hexagonal tantalum vanadium nitride (TaVN₂) (space group P6̄m2, #187), (202̄3)-oriented surface by r²SCAN => surface formation energy 3.09 J/m²
monoclinic ordered Rb₀.₅K₀.₅CuTe (space group Cm, #8) by r²SCAN => formation energy -0.69 eV atom⁻¹
tetragonal SrCa₂AlO₄F(100) surface (space group I4/mcm, #140) by r²SCAN => surface formation energy 1.34 J/m²
orthorhombic magnesium hafnium nitride (MgHf₂N₃) (space group Pnma, #62), (010)-oriented surface by r²SCAN => WF 2.16 eV
rhombohedral Ti₄C₃N (space group R3̄m, #166) by LDA => volumetric mass density 5.26 g/cm³, energy above the convex hull of competing phases 8 meV/atom, Fermi-level density of states 0.19 per eV per atom
YPd6Sn (space group Fm-3m) by GGA-PBEsol => B0 163 GPa
orthorhombic BaSrSiO₄ (space group Pnma, #62) by HSE => mean atomic volume 17.4 Å³/atom
triclinic potassium manganese sulfide (KMnS₂) (space group P1̄, #2) by r²SCANh => calculated band gap 1.89 eV
tetragonal tantalum platinum germanide (Ta₄Pt₅Ge₅) (space group I4̄, #82), (101)-oriented surface by r²SCAN (remark: may be polar) => surface formation energy 2.00 J/m²
orthorhombic hafnium palladium antimonide (Hf₃PdSb₇) (space group Pnma, #62), (100)-oriented surface by BEEF-vdW, on RPBE's structures => ΔE_ads of H* (DFT, BEEF-vdW) 0.04 eV
monoclinic CuMgBeAlS₄ (space group P2₁, #4) by r²SCAN => formation energy -1.17 eV atom⁻¹
tetragonal HfZr₂Ga intermetallic (space group P4/mmm, #123) by r²SCAN => volumetric mass density 8.82 g/cm³, energy above the convex hull of competing phases 83 meV/atom, atomisation energy per atom 5.46 eV atom⁻¹, Fermi-level density of states 0.70 per eV per atom
rhombohedral scandium magnesium carbide (Sc₂MgC) (space group R3̄m, #166) by r²SCAN => B0 62 GPa
cubic PdSbAs (space group P2₁3, #198) by r²SCAN+rVV10 => calculated band gap 0.00 eV
BaSrOCl2 (space group C2/m) by r²SCAN => mean atomic volume 26.9 Å³/atom
AlB2-type ScZn₂(112̄0) surface, slab: large by the study of adsorption in BEEF-vdW (on RPBE's structures) => BEEF-vdW ensemble uncertainty in the Cl adsorption energy 0.20 eV, BEEF-vdW ensemble standard deviation of the OH adsorption energy 0.26 eV, BEEF-vdW ensemble spread of the difference between the Cl* and OH* binding energies 0.13 eV
triclinic barium bismuth oxide (Ba₇Bi₇O₁₈) (space group P1̄, #2) by r²SCAN+U => calculated band gap 1.13 eV
orthorhombic Ba₃SiTe₅ (space group Pna2₁, #33) by r²SCAN => net magnetization 0.00 μB per atom
triclinic K₁₅Ga₇Al₈O₂₇(NH)(OH)F₃(011̄) surface (space group P1, #1) by r²SCAN => surface formation energy 0.89 J/m²
Li4Cu6Mg2As4S13 (space group I-42m) by HSE => calculated band gap 2.52 eV
cubic Ge₅₃Te (space group F4̄3m, #216) by r²SCANh => calculated band gap 0.00 eV
trigonal silver palladium telluride (AgPdTe₄) (space group P3̄m1, #164) by optB86b-vdW => mean atomic volume 25.4 Å³/atom
Cu2Au5In (space group I4/mmm) by r²SCAN => B0 142 GPa
orthorhombic Ba₁₆LaCu₇PaTe₇O₄₈ (space group Cmmm, #65) by r²SCAN+U => volumetric mass density 6.79 g/cm³, energy above the convex hull of competing phases 35 meV/atom
Tl2ThTe3 (space group C2/m) by r²SCAN+rVV10 => B0 31 GPa
LiNbO3-type magnesium titanium trioxide by r²SCAN+U => modulus of elasticity in shear 93 GPa, E-modulus 238 GPa
hexagonal strontium zinc silicide (SrZnSi) (space group P6₃/mmc, #194) by r²SCAN => net magnetization 0.00 μB per atom
hexagonal LiSiB (space group P6₃mc, #186) by r²SCAN => modulus of elasticity in shear 132 GPa, E-modulus 290 GPa
monoclinic sodium mercury selenide (Na₂HgSe₂) (space group C2/m, #12), (201̄)-oriented surface by r²SCAN+rVV10 => surface formation energy 0.30 J/m²
tetragonal Ba₄Lu₃HO₇I₂ (space group I4mm, #107) by HSEsol => formation energy -2.88 eV atom⁻¹
cubic Hg₃In₂Te₂O₁₂(201) surface (space group Pn3̄, #201) by r²SCAN+rVV10 (remark: may be polar) => surface formation energy 1.35 J/m²
tetragonal iron gallium aluminum selenide (FeGaAlSe₄) (space group I4̄, #82) by r²SCAN => highest magnetic moment on any atom 3.36 Bohr magnetons, spontaneous magnetization 0.00 T, energy gain of the FM state over the most stable alternative spin configuration -2 meV per magnetic atom